[r²SCAN+rVV10//rev-vdW-DF2] the reaction Cu(acac)2(g) + N2H4(g) → Cu(s) + 4/3 Hacac(g) + 2/3 CH3CCH(g) + 2/3 CH2CO(g) + NHNH(g) + 2/3 H2O(g), Hacac: acetylacetone (enol), acac: acetylacetonate (remark: this method missed its lab check, putting depositions too far uphill): electronic contribution to the reaction energy = 2.88 eV, reaction free energy at 200 °C with each gas at 1 bar = 0.75 eV, reaction free energy at 300 °C with each gas at 1 bar = 0.36 eV, reaction free energy at 400 °C with each gas at 1 bar = -0.02 eV
[HSE06 on r²SCAN geometries] Zn2SnO4 (P4122) doped to 3.1×10²¹ cm⁻³ with Si on the Zn sublattice (12.5% of sites), r2SCAN cell dimensions of the dopant-free crystal, periodic neutral dopants on 4-coordinate sites with O ligands, local point group 1, spin-orbit effects excluded (remark: not checked against measurements; the host is distorted throughout the cell): calculated mean energy of the in-gap impurity band above the valence band maximum = 2.76 eV, calculated onset of the in-gap impurity band (VBM set to zero) = 1.83 eV, calculated maximum energy of the in-gap impurity band (IB), referenced to Ev = 3.00 eV, occupancy of the in-gap impurity band = 100 %, Si contribution to the impurity band in the band gap = 2 %, contribution from the neighbours of Si to the impurity band in the band gap = 17 %
[transition-state theory on rev-vdW-DF2//r²SCAN+rVV10] amorphous SiO2 with 1.4 × 10¹⁴ free OH groups/cm², etch step (*O)2Si(OH)2 + H2O(g) + H2O(g) → (*O)Si(OH)3 + *OH + H2O(g) (H2O breaking the Si-O back bond, with a second H2O as the proton's relay; once the site has reacted with 1 H2O), initial d(Si-O) = 1.61, 1.62, 1.63, 1.63 Å at the reacting Si, 1.63 Å bond broken, cell area 1.45 nm² (remark: r2SCAN+rVV10 missed its lab check on barriers; one patch of a glass that a learned potential made; one site of one small amorphous model; the barrier may be largely the molecule's release from another site; the products lie above the transition state; the surface is metastable, as it has a lower form): log10 of the forward rate constant (s⁻¹) at 25 °C, starting from the adsorbed reactant = -1.3, log10 of the forward rate constant (s⁻¹) at 250 °C, starting from the adsorbed reactant = 5.0, log10 of the forward rate constant (s⁻¹) at 600 °C, starting from the adsorbed reactant = 8.5
[DFT (r2SCAN)] reduced-density amorphous InGaZnO4 (ρ = 4.75 g cm⁻³), O atom (bonded to 1 In, 1 Ga and 1 Zn; 2.74 Å from the defect) at an O vacancy holding two H (charge 0; as two H on metals; the missing O was bonded to 2 In, 1 Ga and 1 Zn; nearest metals In at 2.0 Å, Ga at 2.3 Å, Zn at 2.6 Å, In at 2.6 Å and Zn at 3.5 Å) (remark: not checked against measurements; a learned potential made the glass; includes a lasting rearrangement of the glass; with the core hole its sign may differ): O 1s XPS binding energy shift (initial-state approximation) referenced to the mean of all O sites in the defect-free film = -0.28 eV, initial-state oxygen 1s core-electron binding energy minus that of the same atom without the defect = 0.14 eV
[r²SCAN+rVV10] Cl-terminated Si0.5Ge0.5(100)-(2×1) surface with one Cl per dimer atom, etch step Cl(g) → Cl (on the site's own Si), with the surface's Ge-Si parted (the first reaction of Cl• near the Si-Si back bond of (*Ge)(*Si)SiCl2; once the site has reacted with 1 Cl2), lateral cell area of 1.22 nm² (remark: includes the strain of a crowded layer; one random arrangement of the alloy; without the halogen atom's spin-orbit coupling): ZPE correction to the adsorption energy before reaction = 0.01 eV, difference in zero-point vibrational energy between the product and the separated reactants = 0.03 eV
[PBEsol on HSE06 geometries] monoclinic HfO2 in P21/c, F on O's site next to Y on Hf's site, charge -1, spin 1/2, on the O site with 3 Hf at a mean 2.08 Å, about C1 symmetry, nucleus: Hf with 6 O at 2.07 to 2.27 Å and 1 F at 2.16 Å, with the most spin: atomic spin population (Voronoi partitioning) = 0.225 electrons
[DFT (r2SCAN)] a Si dangling bond (backed by two Si and one O) near the interface of HfO2/SiO2 on Si(001) (model 2), 0.5 Å into the Si from interface 4, the lower (001) face of Si against SiO2, total charge 0, reaction: Si-H → H in one of that atom's back bonds (remark: one path at one site in one model; only H's modes are counted; the same calculation in HSE06 missed its lab check): change in forward barrier height due to zero-point energy, for hydrogen = -0.058 eV, zero-point energy correction to the forward activation energy, with deuterium = -0.041 eV, zero-point contribution to the barrier of the back reaction with hydrogen = -0.038 eV, ΔZPE‡_rev (D) = -0.027 eV, ZPE correction to the reaction energy (H) = -0.020 eV, difference in zero-point energy between products and reactants, with deuterium = -0.014 eV
[harmonic transition-state theory on optB88-vdW//rev-vdW-DF2] bond scission in Rh(CH2CHCH2)(CO)2* to give Rh(CO)2* and CH2CHCH2* on Rh(211) with a pre-existing CO adlayer of density 7.5 nm⁻², simulation cell of 1.07 nm² in the surface plane (remark: the same calculation in rev-vdW-DF2 missed its lab check on clean surfaces' barriers; the layer rearranges into a higher form than its reference, and a lower one may exist; may be too fast, as any rise to the separated fragments isn't counted): log10(kf/s⁻¹) at 200 °C = 5.1, log10(kf/s⁻¹) at 300 °C = 6.5, log10(kf/s⁻¹) at 400 °C = 7.5, log10(sr) at 300 °C, with sr the reactive sticking coefficient without blocking by the layer = 0.0
[HSE06-D3//r²SCAN+rVV10] GaMe3 adsorbed on bare amorphous Al2O3, molecularly adsorbed at 0.90 per nm² (remark: not checked against measurements; partly dissociated, with a bond stretched by over 18%; one small patch, and a learned potential made the glass; at best metastable, as a reacted form is lower in r2SCAN+rVV10): electronic adsorption energy ΔE_ads, exothermic negative = -1.97 eV
[LC-ωPBE-D3(BJ)/SMD//B3LYP-D4] aqueous SiF3-N(CH3)2 + HF + H3O⁺ reaction (Si–N cleavage, SiCN cluster model), associative reaction path, 1 M etchant as a preformed complex, 3 added explicit waters (remark: this method missed its lab check): G_rel of the reactant complex (RC) at 25 °C, with the infinitely separated reactants set to zero = 29.7 kJ mol⁻¹, Gibbs free energy of the first transition state (Si-F bond formation and 2 H transfers) relative to the separated reactants at 25 °C = 40.0 kJ mol⁻¹, Gibbs free energy of the first intermediate (adduct) relative to the separated reactants at 25 °C = -63.9 kJ mol⁻¹, ΔG(separated reactants → transition state 2) for forming the Si–O bond at 25 °C = -41.2 kJ mol⁻¹, free energy of intermediate 2 (an adduct) with respect to the isolated reactants at 25 °C = -67.3 kJ mol⁻¹, Gibbs free energy of TS3 (Si-N bond cleavage and H transfer) relative to the separated reactants at 25 °C = 6.7 kJ mol⁻¹
[PW6B95-D3(BJ)//ωB97X-D3(BJ)] product complex of the gas-phase silylation Ir(cod)Cp + SiH4 → Ir(SiH3)(cod) + CpH, singlet; cod: 1,5-cyclooctadiene (remark: not checked against measurements): enthalpy relative to the separated reactants at 298 K = -6.2 kJ mol⁻¹
[rev-vdW-DF2] SiH4* → SiH3* + H* on CoSi(100) (Co/Si-terminated) with 3.2 nm⁻² of preadsorbed N,N'-dimethylacetamidinate, 1.56 nm² cell, Me-amd: N,N'-dimethylacetamidinate (remark: the layer has a lower arrangement that the search missed): TS Si···H distance (bond cleavage) = 2.52 Å, imaginary frequency of the transition state (magnitude, rigid slab) = 341 cm^-1, net QTAIM charge on the adsorbate in the transition state = -0.31 e, zero-point energy correction to the forward activation energy = -0.06 eV
[HSE06-D3(BJ)//r²SCAN+rVV10] slab of Ge(111) whose top-layer atoms are each capped with one H, etch step (*Ge)SiHCl2 + HF(g) → *GeH + SiHCl2F(g) (HF breaking the last Si-Ge back bond), periodic slab with a lateral area of 1.25 nm² (remark: not checked against measurements): initial-state adsorption energy Ead (negative for binding) = -0.20 eV, E(separated products) − E(separated reactants) = -0.62 eV, reaction energy before product desorption (relative to isolated reactants) = -0.94 eV, E_des of the gaseous product = 0.32 eV
[DFT (r2SCAN)] amorphous indium-gallium oxide (2:1 In:Ga), O atom (bonded to 3 In at 2.02 to 2.15 Å), pristine, quenched model 5 (remark: such values missed their lab check; a learned potential made the glass): ¹⁷O QCC (C_Q) = 5.04 MHz, η (EFG) = 0.25
[r²SCAN+rVV10] Ga/Y co-substituted wurtzite AlN with cation-site fractions of 16.7% Ga and 16.7% Y, σ = 0, Al32Ga8Y8N48 SQS (one configuration), homogeneous P reversal, wurtzite → h-BN-like → inverted wurtzite (remark: this method missed its lab check; real films switch at far lower fields): intrinsic coercive field for forward switching, from the steepest slope of the energy path = 29.4 MV/cm, intrinsic Ec from the steepest slope of the path (backward) = 29.5 MV/cm
[HSE06 on r²SCAN geometries] amorphous gallium-zinc oxide (1:1 Ga:Zn), O atom (bonded to 1 Ga and 2 Zn at 1.82 to 1.95 Å) (the lower in coupling of 2 such), pristine, quenched model 6 (remark: such values missed their lab check; a learned potential made the glass): ¹⁷O QCC (C_Q) = 5.62 MHz